Ta2Se (P4/nmm), isolated sheet, 2 layers by r2SCAN+D3(BJ) → mean distance to the nearest neighbour 2.721 Å, height between the outermost atoms 17.12 Å, mean spacing of the layers 9.902 Å
PtSn4-type IrSn4, (010) facet, 11.5 Å film by DFT (r2SCAN) → mean distance to the nearest neighbour 2.738 Å, distance between the film's outermost nuclei 8.859 Å, shortest distance between two atoms 2.694 Å
CaLa4Te5 (I4/mmm), (100) surface, 9.0 Å film by DFT (r2SCAN) → mean distance to the nearest neighbour 3.155 Å, distance between the film's outermost nuclei 7.160 Å, shortest distance between two atoms 3.045 Å
LaSO (Cmce), (110) facet, 8.0 Å film by DFT (r2SCAN) → mean distance to the nearest neighbour 2.197 Å, distance between the film's outermost nuclei 7.215 Å, shortest distance between two atoms 2.087 Å